Simulation summary

Calculations on a bilayer of SnSSe (S-Sn-Se from the bottom) on GaSe sliding from AbbA BcA to AbbA CaB stacking (sites lettered from the bottom, anions in capitals, strained to a common lattice) with HSE06-D3(BJ) on r2SCAN+rVV10 geometries (remark: not checked against measurements) yield a shift in the vacuum electrostatic potential step, Δ(V_above − V_below) of 52.2 mV and a magnitude of ΔP_2D/2 on switching (out-of-plane dipole per unit area) of 0.231 pC/m.